First-principles data

| Compound | Symmetry | System | Functional | Remark | Result |
|---|---|---|---|---|---|
| zinc-blende GaAs | F-43m | H on As's site, charge -2, H relaxed off the site, like an interstitial beside a vacancy, no free-carrier scattering | HSE06 (partly with r²SCAN force constants) + T-matrix and Boltzmann transport | the same calculation in r2SCAN missed its lab check on dopants that give free carriers; the defect's scattering is probably a little low; may not be converged in the phonon mesh; from a small supercell, whose images affect the defect strongly; rough, as an atom is too loosely held to be harmonic | defect concentration for a 10% reduction in lattice thermal conductivity at 300 K 1.3e+18 cm^-3; defect concentration for a 50% reduction in lattice thermal conductivity at 300 K 2e+19 cm^-3 |
| (110)-oriented silicon in which every top surface atom carries one H atom | - | etch step (*Si)(*SiH)2SiH + H2O(g) + H2O(g) → (*Si)(*SiH)2Si(OH) + H2(g) + H2O(g) (H2O replacing H, with a second H2O as the proton's relay), A_cell = 1.25 nm² | HSE06-D3(BJ)//r²SCAN+rVV10 | r2SCAN+rVV10 missed its lab check on barriers | E(TS) − E(adsorbed reactants) 1.45 eV; transition-state energy minus the sum of the isolated reactant energies 0.96 eV; transition-state energy relative to the adsorbed products 1.75 eV |
| free-standing rock-salt (Fm-3m) GaN(110) slab with 3 cation layers | - | adsorbate-free | r²SCAN+rVV10 | not checked against measurements | mean bond distance from surface N to its 4 nearest-neighbor cations 2.08 Å; average net atomic charge (Bader) of surface nitrogen with 4 cation neighbors -1.37 e |
| bare (001) face of TiSi2 in the C54 structure (Strukturbericht notation) | - | inhibitor layer of butanal (bound by butanal → C4H7O* + H*), in-plane cell area 1.57 nm² | r²SCAN+rVV10 | this method missed its lab check on layers' densities and losses; the slab has a lower form | differential reaction energy per molecule between coverages of 3.8 and 4.5 nm⁻² -0.52 eV |